r2SCAN+rVV10 gives Ag1 Ba1 In1 Se3 in Cmcm, no. 63 a volume of 25.9 Å³ per atom. r²SCAN predicts that Au1 Ni2 Sn4 in R-3m, no. 166 has a formation energy of -0.18 eV per atom.